Calculated properties

[DFT-LDA] WIr2Ga (space group P4/mmm), (110) surface plane, t_film = 4.0 Å: work function φ = 4.95 eV
[r2SCAN+SOC] Nb5VW4 (space group P4/mmm), (101) surface plane, t_film = 9.4 Å: work function φ = 3.84 eV
[vdW-DF3-opt2] NbRhCuIn (space group F-43m), (110) surface, 4.4 Å film: work function φ = 4.55 eV
[r2SCAN+rVV10] AgCu5Zn4 (space group P4/mmm), (110) surface plane, t_film = 6.2 Å (remark: doubtful: the cells may differ in a second way, such as a distortion that only some of them made, so their differences needn't come from the stated change): work function φ = 4.74 eV
[DFT-LDA] Zr8NO2 (space group P-3m1), (10-10) surface plane, t_film = 17.5 Å: work function φ = 2.83 eV
[r2SCAN+rVV10] RhCo4Al5 (space group P4/mmm), (101) surface, 11.2 Å film: work function φ = 4.14 eV
[HISS] Ra2YMoO6 (space group Fm-3m), (110) surface plane, t_film = 8.9 Å: work function φ = 2.83 eV
[DFT (PBEsol)] Fe5Ni (space group C2/m), (010) surface plane, t_film = 7.3 Å (remark: not the ground state): work function φ = 4.03 eV
[DFT (PBEsol)] La3Ir, slab cut parallel to the (100) plane, thickness of about 11 Å, with substitution of the outermost La by Ce: work function φ = 3.07 eV
[MS-B86bl] HfTiMoCo (space group F-43m), (110) surface plane, t_film = 6.6 Å: work function φ = 4.27 eV
[HSE06 hybrid DFT] TiNb2N3 (space group P-6m2), (11-20) surface plane, t_film = 7.3 Å: work function φ = 4.03 eV
[mTASK] Pd4Cu3Ga2, slab cut parallel to the (10-10) plane, slab thickness of about 7 Å, surface indexed in the ordered cell (remark: doubtful): work function φ = 4.00 eV